* Cl2O (I41/amd): r2SCAN+D4 lattice energy 40.3 kJ/mol